At the DFT-PBEsol level, Cr substituting for Ge in GeCu2O4 in C2/c (1 in 4) (remark: doubtful: it relaxed to a cell whose proportions differ from the given one's by over 8%) shows a total spin moment per cell of 0.001 μ_B and a maximum local spin moment of 0.440 μ_B. According to WC, a Hf_{Y} center (site 2 of 2) in Y₂ZnO₄ in C2/m (1 of 8 replaced) has a total spin moment per cell of 0.936 μ_B and a maximum local spin moment of 0.204 μ_B. According to r2SCAN+rVV10, Cu substituting for W in ZnWO4 in P2/c (1 in 4) has a total spin moment per cell of 3 μ_B and a maximum local spin moment of 0.938 μ_B. According to DFT-HSE06, an As_{S} center in CrAg₃S₄ in I4̄2m (1 of 16 replaced) has a total spin moment per cell of 4.242 μ_B and a maximum local spin moment of 2.068 μ_B. According to DFT-r2SCAN, a neutral H vacancy (6-fold site) in La2PoH4 in R-3m (49-atom cell) has a total spin moment per cell of 1 μ_B and a maximum local spin moment of 0.057 μ_B. According to r2SCAN+rVV10, a V_{In}⁰ center in YSc₂InN₄ in Cmmm (supercell of 32 atoms) has a total spin moment per cell of 3 μ_B and a maximum local spin moment of 0.410 μ_B. According to PBEsol+D3(BJ), a V_{Mg}⁰ center in MgSe₂ in Pnnm (supercell of 24 atoms) (remark: doubtful) has a total spin moment per cell of 0.329 μ_B and a maximum local spin moment of 0.031 μ_B. According to v2-sregTM, a Ba_{Cs} center (next to 6 H) in Cs₃H₂Br in P3̄m1 (1 of 12 replaced) (remark: doubtful) has a total spin moment per cell of 0.007 μ_B and a maximum local spin moment of 0.000 μ_B.